Computed values

1. NbSi4C5 (P3m1): GFN1-xTB (tight binding) mean density of states in a window of roughly ±0.4 eV centred on EF 0.363 states/eV per atom
2. ZrPd4Al3 (R-3m), (10-10) surface, 6.3 Å film: HSE mean density of states in a window of roughly ±0.2 eV centred on EF 0.392 states/eV per atom